| compound | space group | case | theory | result |
|---|---|---|---|---|
| cobalt aluminum silicide (Co₂AlSi₂) | #164 | W_Co defect, 1 out of 12 | r2SCAN | electronic DOS in a window of about ±0.4 eV centered on the Fermi energy 0.382 states/eV per atom |
| CaNiN (calcium nickel nitride) | #131 | C_N defect, 1 out of 8 | PET-MAD-S 1.6 (machine-learned potential) | energy of substitution 1.99 eV |
| SrRhGa₆ intermetallic | #123 | V_Rh× defect, 32-atom simulation cell, with respect to the elemental phases | r²SCAN+SOC | E_form 2.33 eV |
| cadmium tin sulfide (CdSnS₂) | #123 | - | HSE06+D3(BJ) | electronic DOS in a window of about ±0.4 eV centered on the Fermi energy 0.112 states/eV per atom |